Relaxed structures from a DFT study of interstitial Ge near the interface of HfO2/SiO2 on Si0.75Ge0.25(001) strained to Si

They can include metastable forms and reference structures, such as a clean host or a free molecule. Learned potentials proposed many of the starting structures, and made any amorphous part.

A periodic cell (Ge23H4Hf33O130Si100), relaxed in r2SCAN:
290
Lattice="10.8885 0 0 0 10.8885 0 1.0626 -0.3853 38.1647" pbc="T T T"
O 2.833 2.829 0.064
O 8.327 8.157 0.098
Si 4.051 3.914 0.196
Si 9.481 9.305 0.173
Si 1.592 1.802 0.311
Si 2.021 7.153 0.252
Si 4.08 9.463 0.253
Si 7.208 7.017 0.384
Si 7.488 1.834 0.462
Si 9.119 3.612 0.455
Ge 2.832 0.115 1.527
Si 0.247 8.181 1.484
Si 8.526 0.092 1.59
Si 5.67 2.815 1.586
Si 3.1 5.609 1.575
Ge 5.595 8.237 1.598
Ge 0.054 2.817 1.726
Ge 8.3 5.428 1.725
Si 4.269 1.45 2.925
Ge 1.515 4.371 2.867
Si 1.527 9.567 2.948
Ge 7.032 9.673 2.938
Si 9.799 6.841 2.953
Si 9.77 1.332 3.132
Si 6.914 4.118 3.121
Si 4.361 6.858 3.09
Ge 2.848 2.9 4.223
Si 5.61 0.104 4.35
Si 2.896 8.215 4.346
Ge 8.385 8.197 4.337
Si 0.24 -0.019 4.434
Si 8.359 2.738 4.408
Si 0.192 5.558 4.419
Si 5.664 5.512 4.498
Si 7.01 1.381 5.743
Si 1.453 1.551 5.665
Si 4.235 4.155 5.737
Si 4.412 9.444 5.688
Si 9.735 4.124 5.772
Si 7.068 6.827 5.837
Si 1.574 6.87 5.757
Si 9.746 9.541 5.764
Ge 3.653 0.937 6.266
Ge 8.367 0.006 7.141
Ge 5.632 2.768 7.096
Si 11.058 2.772 7.175
Ge 2.911 5.498 7.17
Si 8.428 5.479 7.174
Si 5.672 8.159 7.214
Ge 11.066 8.156 7.161
Si 3.682 10.091 7.987
Si 9.732 1.37 8.54
Si 1.541 4.113 8.552
Ge 7.012 4.138 8.571
Si 4.3 6.81 8.597
Si 9.738 6.798 8.611
Si 7.031 9.523 8.572
Si 4.39 1.432 8.699
Ge 1.513 9.49 8.662
Si 2.921 2.795 9.927
Si 5.715 -0.023 9.984
Si 11.018 0.012 9.951
Ge 8.339 2.671 9.973
Si 11.085 5.425 9.971
Si 5.631 5.46 9.977
Si 8.377 8.174 9.961
Ge 2.899 8.061 10.076
Si 1.556 1.378 11.168
Si 9.69 4.084 11.299
Si 6.99 6.823 11.312
Si 4.356 9.513 11.315
Si 4.318 4.083 11.388
Si 1.534 6.702 11.437
Si 9.701 9.523 11.391
Si 7.02 1.301 11.456
Ge 2.962 0.079 12.538
Ge 11.05 2.638 12.573
Ge 8.331 5.453 12.713
Si 11.091 8.147 12.726
Si 5.668 2.696 12.794
Si 2.981 5.459 12.778
Ge 5.685 8.17 12.784
Si 8.357 -0.055 12.857
Ge 1.555 4.013 13.948
Si 1.645 9.566 13.905
Si 4.293 1.299 14.108
Si 9.784 1.296 14.111
Si 9.734 6.819 14.113
Si 6.982 4.081 14.184
Si 4.239 6.88 14.217
Ge 7.035 9.495 14.392
Si 0.552 0.139 15.342
Si 2.644 2.449 15.28
Si 8.708 2.947 15.348
Si 10.915 5.186 15.271
Si 3.256 8.736 15.385
Si 5.052 10.386 15.437
Si 5.838 5.731 15.479
Si 8.247 7.8 15.661
O 1.6 1.306 15.812
O 9.807 4.082 15.84
O 7.06 6.716 15.937
H 0.797 5.804 16.37
O 3.08 3.269 16.611
O 8.16 2.173 16.68
O 11.172 10.193 16.735
H 5.282 -0.065 16.845
O 5.096 5.378 16.889
O 2.469 8.61 16.854
O 8.903 8.052 17.149
Si 1.269 9.322 17.71
O 6.471 3.537 18.076
Si 7.851 2.694 18.18
Si 2.595 3.351 18.152
O 1.066 3.94 18.249
O 10.023 5.873 18.176
Si 5.304 4.634 18.298
Si 9.784 7.463 18.385
O 11.221 8.206 18.416
O 9.225 3.43 18.677
O 2.69 1.873 18.773
O 3.821 4.199 18.826
Si 10.5 4.455 18.824
O 1.955 10.234 18.857
O 7.434 1.473 19.128
O 5.939 5.571 19.459
Si 2.06 0.727 19.701
O 8.993 7.706 19.808
O 0.558 1.254 20.055
O 6.66 10.047 20.146
Si 7.523 0.523 20.417
O 10.73 4.711 20.393
O 9.119 0.237 20.602
Si 6.382 5.175 20.969
O 2.916 0.538 21.053
Si 10.38 1.014 21.219
O 7.826 4.518 21.236
Si 9.191 7.973 21.398
Hf 5.992 8.781 21.479
O 5.28 4.14 21.596
O 6.38 6.646 21.676
O 10.361 8.939 21.745
O 7.067 1.192 21.806
O 3.244 5.738 21.822
Hf 9.709 4.445 21.994
O 4.138 8.212 22.037
O 10.02 2.399 22.062
O 7.852 8.555 22.225
O 2.846 3.121 22.324
Si 3.882 4.346 22.349
O 9.32 6.564 22.253
O 1.54 7.677 22.31
O 11.033 0.263 22.501
Si 3.004 7.166 22.526
O 5.381 10.262 22.736
Hf 3.141 1.015 22.957
O 11.285 4.799 23.305
Hf 0.685 9.217 23.285
Hf 7.576 6.622 23.498
O 2.575 9.933 23.455
Hf 6.57 0.834 23.695
O 4.899 1.947 23.741
O 1.58 1.797 23.894
O 3.832 4.582 24.007
O 6.461 4.992 23.974
Hf 10.425 1.522 24.12
O 8.852 4.848 24.113
O 8.399 1.966 24.163
O 3.339 7.189 24.202
O 5.871 7.603 24.196
Hf 1.837 3.812 24.33
Hf 4.43 9.176 24.284
O 11.454 7.812 24.818
Hf 10.423 6.018 24.89
O 8.725 7.443 24.946
O 10.623 10.583 24.891
O 6.209 10.133 25.05
Hf 5.03 5.908 25.137
O 3.706 0.328 25.207
Hf 7.494 3.591 25.167
O 10.99 3.061 25.414
O 1.373 5.465 25.623
O 6.573 1.657 25.705
Hf 4.534 2.189 25.875
O 2.708 2.996 26.055
O 5.58 3.999 26.085
Hf 2.148 7.304 26.164
O 3.706 8.76 26.185
O 6.692 6.26 26.472
O 3.752 6.011 26.661
O 8.589 9.76 26.677
O 9.782 5.983 26.764
Hf 6.805 -0.255 26.914
Hf 8.288 7.577 26.938
Hf 10.508 10.405 26.945
O 1.442 0.763 26.998
O 1.271 9.108 27.019
O 7.989 3.747 27.057
Hf 3.007 10.464 27.052
O 9.911 1.44 27.182
Hf 0.929 2.703 27.311
O 4.68 0.878 27.503
O 6.481 8.801 27.704
Hf 6.502 4.906 28.042
O 1.937 6.893 28.223
O 9.966 7.939 28.167
O 7.257 1.122 28.346
O 10.381 3.902 28.352
Hf 8.868 2.484 28.526
O 2.231 3.781 28.47
O 4.895 3.659 28.603
Hf 3.372 5.46 28.644
O 8.014 6.165 28.698
Hf 9.946 5.844 28.9
O 5.217 6.376 28.998
O 2.758 9.714 29.013
O 10.608 10.325 29.026
Hf 0.826 8.503 29.126
Hf 5.588 1.872 29.352
O 0.914 1.857 29.492
Hf 5.755 8.317 29.535
O 7.29 3.462 29.55
O 5.4 10.475 29.806
O 3.719 1.499 30.043
Hf 2.345 2.959 30.349
O 11.059 6.929 30.261
O 9.27 1.876 30.423
O 2.895 5.103 30.53
O 7.374 8.199 30.509
Hf 10.889 0.483 30.734
Hf 3.595 10.356 30.663
O 9.526 4.664 30.877
O 4.386 8.46 31.026
O 0.912 9.355 31.034
O 5.839 2.502 31.381
Hf 7.918 3.239 31.54
O 1.936 0.854 31.746
O 1.04 3.681 31.797
Si 10.563 4.499 32.096
Si 7.7 8.398 32.078
O 3.486 3.372 32.218
O 7.062 4.927 32.212
O 9.159 7.835 32.346
Hf 11.152 7.861 32.284
O 9.868 0.088 32.423
O 2.379 7.205 32.398
O 7.449 9.946 32.451
Hf 2.499 5.178 32.604
Si 4.821 2.598 32.655
O 7.79 1.699 32.77
O 11.221 5.806 32.768
O 3.203 9.835 32.838
O 6.484 7.586 32.891
O 4.254 1.113 33.03
Si 8.393 0.24 33.063
Si 2.74 0.473 33.133
O 4.709 5.938 33.079
Hf 4.043 7.947 33.093
O 9.735 3.582 33.19
Si 6.359 5.933 33.227
O 5.433 3.326 33.98
O 11.185 8.726 34.067
O 1.916 0.782 34.45
O 2.429 5.192 34.567
O 7.168 5.84 34.642
O 8.243 0.06 34.686
Si 9.96 3.435 34.853
O 3.395 7.616 34.946
O 11.49 2.888 35.185
O 8.768 2.507 35.391
O 9.62 4.916 35.389
O 9.243 7.475 35.373
O 3.473 2.556 35.457
Si 5.101 2.808 35.507
Si 10.743 8.142 35.496
O 6.171 1.568 35.641
Si 1.942 1.972 35.562
Si 8.475 6.065 35.594
Si 2.423 6.454 35.575
Si 7.783 1.241 35.688
O 11.799 6.972 35.854
O 5.444 3.809 36.749
O 10.814 9.223 36.738
O 1.853 1.29 37.029
O 2.849 5.913 37.049
O 7.869 5.992 37.099
O 8.099 0.781 37.194
H 5.813 9.669 37.231
H 10.681 3.67 37.304
O 4.006 8.017 37.903

A periodic cell (Ge23H4Hf33O130Si100), relaxed in r2SCAN:
290
Lattice="10.8885 0 0 0 10.8885 0 1.0626 -0.3853 38.1647" pbc="T T T"
O 2.871 2.72 0.029
O 8.306 8.136 0.08
Si 4.049 3.844 0.193
Si 9.474 9.267 0.172
Si 1.6 1.738 0.297
Si 1.989 7.042 0.282
Si 4.066 9.379 0.255
Si 7.209 6.979 0.372
Si 7.504 1.798 0.472
Si 9.15 3.569 0.474
Ge 2.819 0.045 1.515
Si 0.229 8.129 1.477
Si 8.521 0.045 1.604
Si 5.677 2.772 1.587
Si 3.06 5.47 1.605
Ge 5.592 8.172 1.597
Ge 0.095 2.765 1.737
Ge 8.308 5.398 1.709
Si 4.291 1.364 2.906
Si 1.501 9.515 2.935
Ge 7.053 9.576 2.945
Ge 1.581 4.188 3.015
Si 4.345 6.767 3.044
Si 9.815 6.777 2.957
Si 9.792 1.285 3.12
Si 6.909 4.106 3.101
Si 5.609 0.02 4.311
Si 8.418 2.774 4.336
Si 2.851 8.095 4.261
Ge 2.958 2.7 4.381
Si 0.208 5.493 4.433
Ge 8.419 8.139 4.358
Si 0.249 10.838 4.445
Si 5.652 5.48 4.493
Si 7.147 1.419 5.704
Si 4.199 9.338 5.705
Si 1.539 1.379 5.792
Si 4.244 4.143 5.773
Si 9.743 4.109 5.796
Si 1.552 6.839 5.768
Si 7.046 6.808 5.827
Si 9.767 9.508 5.773
Ge 5.123 0.512 6.681
Ge 8.428 0.012 7.14
Si 2.843 0.037 7.163
Si 11.086 2.741 7.172
Ge 5.65 2.89 7.187
Ge 2.902 5.495 7.175
Si 8.423 5.486 7.178
Si 5.642 8.142 7.157
Ge 11.079 8.149 7.178
Si 6.949 9.598 8.514
Si 9.759 1.378 8.565
Si 1.514 4.139 8.56
Si 4.317 6.808 8.576
Si 9.71 6.833 8.613
Ge 1.544 9.555 8.616
Ge 7.057 4.182 8.651
Si 4.227 1.454 8.762
Si 8.33 8.236 9.926
Si 11.026 0.017 9.97
Si 5.676 0.063 9.986
Ge 8.38 2.688 10.002
Si 2.88 2.893 10.002
Si 5.628 5.505 10.01
Si 11.076 5.481 9.964
Ge 2.978 8.174 9.993
Si 1.542 1.41 11.19
Si 9.708 4.131 11.316
Si 6.994 6.877 11.318
Si 4.378 9.573 11.331
Si 7.003 1.349 11.448
Si 4.309 4.153 11.425
Si 1.556 6.819 11.355
Si 9.672 9.555 11.381
Ge 2.962 0.121 12.546
Ge 11.048 2.679 12.595
Ge 8.33 5.497 12.713
Si 11.088 8.197 12.704
Si 8.336 -0.015 12.847
Si 5.658 2.744 12.801
Si 2.966 5.564 12.755
Ge 5.687 8.21 12.795
Ge 1.562 4.088 13.93
Si 1.637 9.611 13.905
Si 4.288 1.343 14.116
Si 9.763 1.333 14.11
Si 9.74 6.862 14.105
Si 6.981 4.124 14.185
Si 4.232 6.935 14.227
Ge 7.03 9.544 14.401
Si 0.541 0.189 15.336
Si 2.639 2.511 15.266
Si 10.912 5.228 15.269
Si 8.703 2.987 15.35
Si 3.251 8.788 15.387
Si 5.046 10.434 15.448
Si 5.833 5.772 15.477
Si 8.245 7.842 15.654
O 1.572 1.382 15.784
O 9.809 4.118 15.836
O 7.06 6.756 15.925
H 0.79 5.845 16.373
O 3.074 3.313 16.608
O 8.156 2.209 16.681
O 11.177 10.25 16.737
H 5.281 -0.017 16.855
O 5.103 5.413 16.892
O 2.461 8.649 16.852
O 8.899 8.083 17.146
Si 1.263 9.363 17.707
Si 2.591 3.384 18.148
O 6.465 3.56 18.082
Si 7.848 2.722 18.184
O 1.062 3.972 18.249
O 10.024 5.906 18.18
Si 5.303 4.662 18.299
Si 9.78 7.496 18.384
O 11.212 8.248 18.41
O 9.22 3.463 18.678
O 2.687 1.904 18.765
O 3.817 4.23 18.824
Si 10.497 4.486 18.825
O 1.955 10.265 18.859
O 7.438 1.497 19.131
O 5.938 5.596 19.462
Si 2.063 0.758 19.699
O 8.989 7.732 19.808
O 0.562 1.284 20.058
O 6.663 10.064 20.143
Si 7.527 0.54 20.415
O 10.729 4.734 20.395
O 9.124 0.254 20.598
O 2.924 0.564 21.046
Si 6.382 5.19 20.97
Si 10.383 1.031 21.218
O 7.826 4.53 21.235
Si 9.187 7.987 21.4
Hf 5.994 8.794 21.473
O 5.28 4.152 21.593
O 6.381 6.658 21.681
O 7.071 1.204 21.808
O 3.244 5.748 21.819
O 10.359 8.95 21.75
Hf 9.708 4.458 21.994
O 4.143 8.221 22.043
O 10.021 2.412 22.065
O 7.849 8.57 22.228
O 2.846 3.132 22.325
Si 3.882 4.356 22.347
O 9.316 6.576 22.252
O 1.542 7.689 22.306
O 11.037 0.275 22.496
Si 3.005 7.176 22.526
O 5.382 10.271 22.734
Hf 3.144 1.024 22.955
O 11.286 4.808 23.305
Hf 0.687 9.226 23.284
Hf 7.574 6.63 23.501
O 2.578 9.944 23.451
Hf 6.572 0.839 23.695
O 4.899 1.952 23.744
O 1.583 1.804 23.893
O 3.833 4.592 24.005
O 6.463 4.998 23.974
Hf 10.427 1.529 24.118
O 8.853 4.855 24.112
O 8.401 1.971 24.165
O 3.338 7.196 24.202
O 5.871 7.606 24.205
Hf 1.839 3.819 24.328
Hf 4.431 9.182 24.282
O 11.457 7.817 24.817
Hf 10.424 6.023 24.891
O 8.727 7.446 24.95
O 10.626 10.588 24.888
O 6.214 10.135 25.047
Hf 5.032 5.911 25.138
O 3.711 0.327 25.211
Hf 7.495 3.595 25.167
O 10.991 3.065 25.413
O 1.374 5.469 25.625
O 6.574 1.658 25.706
Hf 4.536 2.188 25.879
O 2.711 2.999 26.053
O 5.581 4 26.084
Hf 2.15 7.305 26.163
O 3.709 8.761 26.185
O 6.696 6.255 26.475
O 3.753 6.011 26.662
O 8.594 9.756 26.679
O 9.783 5.979 26.765
Hf 6.809 -0.261 26.912
Hf 8.29 7.573 26.941
Hf 10.512 10.405 26.941
O 1.446 0.761 26.997
O 1.272 9.105 27.021
O 7.99 3.742 27.058
Hf 3.011 10.461 27.057
O 9.915 1.438 27.179
Hf 0.931 2.701 27.307
O 4.685 0.872 27.506
O 6.486 8.796 27.706
Hf 6.502 4.899 28.043
O 1.94 6.89 28.224
O 9.964 7.93 28.174
O 7.261 1.114 28.344
O 10.383 3.896 28.352
Hf 8.87 2.478 28.526
O 2.233 3.775 28.468
O 4.896 3.648 28.6
Hf 3.37 5.455 28.642
O 8.014 6.156 28.702
Hf 9.946 5.836 28.902
O 5.217 6.368 28.999
O 2.761 9.706 29.017
O 10.61 10.319 29.023
Hf 0.825 8.495 29.127
Hf 5.591 1.863 29.351
O 0.916 1.849 29.493
Hf 5.757 8.308 29.537
O 7.291 3.451 29.55
O 5.404 10.464 29.806
O 3.722 1.488 30.042
Hf 2.349 2.949 30.345
O 11.063 6.917 30.262
O 9.27 1.864 30.422
O 2.898 5.093 30.529
O 7.376 8.188 30.511
Hf 10.891 0.472 30.732
Hf 3.602 10.344 30.666
O 9.527 4.65 30.878
O 4.392 8.449 31.034
O 0.906 9.342 31.034
O 5.842 2.484 31.381
Hf 7.92 3.223 31.54
O 1.939 0.835 31.743
O 1.043 3.667 31.795
Si 10.565 4.483 32.096
Si 7.7 8.384 32.081
O 3.489 3.357 32.215
O 7.06 4.911 32.206
O 9.16 7.82 32.349
Hf 11.152 7.846 32.283
O 9.87 0.075 32.422
O 2.38 7.191 32.404
O 7.451 9.931 32.455
Hf 2.501 5.162 32.602
Si 4.821 2.579 32.654
O 7.792 1.684 32.773
O 11.222 5.79 32.767
O 3.201 9.815 32.844
O 6.485 7.571 32.893
O 4.253 1.093 33.024
Si 8.396 0.226 33.064
Si 2.738 0.454 33.131
O 4.71 5.921 33.079
Hf 4.041 7.929 33.103
O 9.738 3.564 33.19
Si 6.36 5.917 33.222
O 5.432 3.3 33.983
O 11.19 8.706 34.069
O 1.91 0.76 34.444
O 2.426 5.166 34.564
O 7.174 5.817 34.634
O 8.252 0.043 34.688
Si 9.962 3.414 34.852
O 3.404 7.58 34.961
O 11.49 2.865 35.187
O 8.768 2.49 35.394
O 9.629 4.895 35.39
O 9.247 7.451 35.371
O 3.471 2.527 35.455
Si 5.1 2.777 35.508
Si 10.747 8.119 35.497
O 6.176 1.541 35.644
Si 1.94 1.945 35.56
Si 8.479 6.04 35.587
Si 2.424 6.419 35.583
Si 7.789 1.22 35.693
O 11.805 6.952 35.86
O 10.814 9.199 36.742
O 5.442 3.776 36.753
O 1.844 1.253 37.022
O 2.828 5.842 37.053
O 7.866 5.958 37.089
O 8.112 0.76 37.198
H 5.767 9.562 37.204
H 10.7 3.62 37.317
O 4.014 7.888 37.963

A periodic cell (Ge23H4Hf33O130Si100, charge +1, net moment 1 μB), relaxed in r2SCAN:
290
Lattice="10.8885 0 0 0 10.8885 0 1.0626 -0.3853 38.1647" pbc="T T T"
O 2.863 2.7 0.069
O 8.311 8.138 0.12
Si 4.058 3.808 0.186
Si 9.503 9.246 0.153
Si 1.584 1.722 0.302
Si 2.014 7.021 0.26
Si 4.08 9.371 0.252
Si 7.217 6.968 0.368
Si 7.526 1.787 0.454
Si 9.157 3.569 0.466
Ge 2.818 0.028 1.509
Si 0.248 8.101 1.459
Si 8.59 0.052 1.578
Si 5.695 2.741 1.589
Si 3.08 5.444 1.583
Ge 5.599 8.164 1.602
Ge 8.306 5.38 1.716
Ge 0.076 2.747 1.754
Si 4.29 1.34 2.903
Si 9.832 6.759 2.941
Si 1.487 9.516 2.921
Ge 7.12 9.572 2.876
Ge 1.58 4.187 2.988
Si 4.339 6.742 3.035
Si 6.916 4.075 3.111
Si 9.781 1.289 3.171
Si 5.702 0.004 4.241
Si 2.802 8.062 4.229
Ge 8.451 8.146 4.333
Ge 2.96 2.717 4.354
Si 8.341 2.711 4.412
Si 0.203 5.47 4.429
Si 5.654 5.459 4.49
Si 0.272 10.835 4.468
Si 4.537 9.111 5.324
Si 1.558 1.414 5.798
Si 6.967 1.361 5.775
Si 4.251 4.123 5.779
Si 9.726 4.085 5.789
Si 1.538 6.826 5.773
Si 7.105 6.773 5.781
Si 9.756 9.525 5.777
Ge 5.082 10.729 6.977
Ge 8.391 0.012 7.155
Ge 5.599 2.787 7.184
Si 11.086 2.754 7.176
Ge 2.896 5.482 7.172
Si 8.438 5.468 7.186
Si 5.736 8.075 7.157
Ge 11.074 8.166 7.181
Si 2.76 0.296 7.427
Si 9.744 1.389 8.559
Si 1.51 4.15 8.578
Ge 7.013 4.16 8.59
Si 4.3 6.823 8.556
Si 9.715 6.836 8.623
Ge 1.529 9.566 8.623
Si 6.995 9.565 8.577
Si 4.22 1.579 8.775
Si 11.015 0.031 9.977
Si 5.667 0.086 9.98
Ge 8.362 2.721 9.985
Si 5.628 5.51 9.985
Si 11.077 5.493 9.979
Ge 2.978 8.199 9.99
Si 8.36 8.213 9.984
Si 2.883 2.965 10.062
Si 1.536 1.437 11.19
Si 9.694 4.148 11.32
Si 6.982 6.869 11.33
Si 4.367 9.601 11.33
Si 6.991 1.388 11.445
Si 1.552 6.844 11.361
Si 9.671 9.583 11.411
Si 4.305 4.22 11.463
Ge 2.949 0.143 12.55
Ge 11.036 2.697 12.598
Ge 8.322 5.503 12.733
Si 11.086 8.218 12.72
Si 5.647 2.777 12.811
Si 2.956 5.612 12.785
Ge 5.678 8.234 12.792
Si 8.312 0.012 12.852
Ge 1.549 4.112 13.93
Si 1.637 9.631 13.915
Si 4.276 1.367 14.117
Si 9.75 1.352 14.11
Si 9.734 6.879 14.112
Si 6.973 4.138 14.208
Si 4.227 6.974 14.244
Ge 7.017 9.563 14.405
Si 0.528 0.204 15.341
Si 2.625 2.535 15.269
Si 10.905 5.246 15.282
Si 8.696 2.997 15.368
Si 3.248 8.819 15.406
Si 5.821 5.793 15.49
Si 5.042 10.466 15.458
Si 8.244 7.863 15.664
O 1.551 1.407 15.768
O 9.802 4.132 15.833
O 7.054 6.779 15.912
H 0.792 5.863 16.375
O 3.061 3.335 16.605
O 8.159 2.206 16.688
O 11.169 10.262 16.735
H 5.293 0.026 16.857
O 5.089 5.442 16.898
O 2.449 8.664 16.854
O 8.895 8.098 17.148
Si 1.252 9.379 17.718
O 6.456 3.574 18.041
Si 7.835 2.734 18.19
Si 2.58 3.399 18.154
O 1.051 3.985 18.242
O 10.019 5.918 18.168
Si 5.298 4.673 18.301
Si 9.772 7.504 18.393
O 11.201 8.261 18.41
O 9.208 3.48 18.669
O 2.681 1.915 18.756
O 3.811 4.243 18.82
Si 10.488 4.499 18.829
O 1.951 10.283 18.854
O 7.411 1.521 19.14
O 5.946 5.594 19.46
Si 2.062 0.774 19.705
O 8.976 7.735 19.808
O 0.562 1.299 20.058
O 6.66 10.069 20.137
Si 7.522 0.545 20.415
O 10.722 4.748 20.394
O 9.123 0.268 20.569
O 2.93 0.571 21.042
Si 6.384 5.193 20.974
Si 10.377 1.037 21.213
O 7.826 4.529 21.228
Si 9.182 7.991 21.403
Hf 5.992 8.802 21.475
O 5.279 4.154 21.588
O 6.384 6.663 21.678
O 10.361 8.951 21.734
O 7.078 1.199 21.814
O 3.244 5.748 21.814
Hf 9.705 4.46 22.001
O 4.143 8.22 22.036
O 10.015 2.416 22.06
O 9.311 6.58 22.25
O 7.848 8.579 22.229
O 2.849 3.13 22.322
Si 3.882 4.357 22.345
O 1.542 7.69 22.297
O 11.024 0.274 22.49
Si 3.005 7.175 22.521
O 5.375 10.277 22.733
Hf 3.149 1.024 22.957
O 11.287 4.809 23.302
Hf 0.685 9.225 23.277
O 2.574 9.945 23.444
Hf 7.572 6.634 23.503
Hf 6.572 0.837 23.7
O 4.901 1.954 23.747
O 1.581 1.801 23.886
O 3.832 4.593 24.002
O 6.464 4.998 23.97
Hf 10.425 1.526 24.115
O 8.853 4.853 24.106
O 8.4 1.971 24.165
O 3.336 7.196 24.197
O 5.869 7.606 24.203
Hf 1.84 3.816 24.324
Hf 4.427 9.181 24.281
O 11.457 7.813 24.809
Hf 10.424 6.019 24.889
O 10.627 10.584 24.883
O 8.728 7.443 24.95
O 6.214 10.13 25.044
Hf 5.031 5.909 25.135
O 3.711 0.323 25.207
Hf 7.495 3.594 25.165
O 10.991 3.063 25.408
O 1.374 5.465 25.622
O 6.575 1.653 25.709
Hf 4.537 2.186 25.882
O 2.71 2.994 26.047
O 5.581 3.997 26.081
Hf 2.149 7.301 26.156
O 3.709 8.757 26.183
O 6.697 6.247 26.473
O 3.753 6.007 26.658
O 8.595 9.748 26.677
O 9.781 5.969 26.763
Hf 6.81 -0.271 26.91
Hf 8.289 7.566 26.94
Hf 10.513 10.4 26.934
O 1.446 0.756 26.995
O 1.27 9.099 27.016
O 7.989 3.733 27.059
Hf 3.011 10.456 27.053
O 9.916 1.433 27.174
Hf 0.929 2.695 27.299
O 4.684 0.864 27.506
O 6.489 8.784 27.704
Hf 6.5 4.889 28.04
O 1.936 6.88 28.219
O 9.963 7.918 28.175
O 7.262 1.102 28.345
O 10.382 3.885 28.353
Hf 8.868 2.468 28.522
O 2.232 3.765 28.465
O 4.895 3.633 28.595
Hf 3.367 5.448 28.634
O 8.012 6.144 28.702
Hf 9.944 5.825 28.896
O 5.213 6.357 28.996
O 2.76 9.693 29.011
O 10.61 10.309 29.019
Hf 0.825 8.485 29.118
Hf 5.591 1.849 29.345
O 0.916 1.838 29.494
Hf 5.76 8.295 29.532
O 7.288 3.437 29.551
O 5.4 10.445 29.802
O 3.723 1.473 30.046
Hf 2.352 2.936 30.337
O 11.062 6.906 30.262
O 9.267 1.85 30.422
O 2.899 5.082 30.525
O 7.378 8.175 30.511
Hf 10.891 0.461 30.725
Hf 3.598 10.327 30.66
O 9.526 4.632 30.884
O 4.394 8.433 31.034
O 0.914 9.33 31.028
O 5.848 2.46 31.384
Hf 7.921 3.204 31.535
O 1.938 0.821 31.748
O 1.048 3.653 31.794
Si 10.569 4.467 32.095
Si 7.703 8.372 32.08
O 3.495 3.345 32.211
O 7.066 4.89 32.215
Hf 11.154 7.828 32.264
O 9.876 0.057 32.42
O 2.382 7.176 32.402
O 9.162 7.81 32.355
O 7.45 9.919 32.457
Si 4.823 2.561 32.649
Hf 2.504 5.148 32.589
O 7.801 1.673 32.788
O 11.224 5.776 32.768
O 3.205 9.8 32.847
O 6.49 7.556 32.894
O 4.25 1.084 33.041
Si 8.403 0.21 33.06
Si 2.738 0.437 33.131
O 4.714 5.906 33.08
Hf 4.046 7.915 33.09
O 9.751 3.546 33.197
Si 6.363 5.903 33.221
O 5.432 3.28 33.985
O 11.206 8.68 34.063
O 1.913 0.74 34.453
O 2.43 5.14 34.56
O 7.175 5.804 34.64
O 8.268 0.02 34.689
Si 9.968 3.396 34.85
O 3.41 7.565 34.961
O 11.494 2.849 35.205
O 8.781 2.471 35.412
O 9.631 4.874 35.404
O 9.257 7.432 35.382
O 3.478 2.499 35.482
Si 5.106 2.746 35.499
Si 10.762 8.091 35.481
O 6.185 1.515 35.647
Si 1.942 1.926 35.561
Si 8.484 6.023 35.581
Si 2.433 6.399 35.565
Si 7.8 1.198 35.683
O 11.816 6.928 35.873
O 10.827 9.175 36.731
O 5.45 3.737 36.759
O 1.835 1.242 37.035
O 2.846 5.822 37.042
O 7.875 5.95 37.093
O 8.117 0.737 37.199
H 5.789 9.569 37.214
H 10.742 3.634 37.328
O 4.041 7.871 37.963
